Simulation summary

| crystal | symmetry | method | remark | energy relative to the composition-weighted average of InSb and InP in their F-43m forms [meV/atom] |
|---|---|---|---|---|
| tetragonal In2SbP | P-4m2, no. 115 | revPBE+D3(BJ) | - | 46.85 |
| cubic In4Sb3P | P-43m, no. 215 | WC | doubtful: it includes the strain energy of another functional's geometry | 33.07 |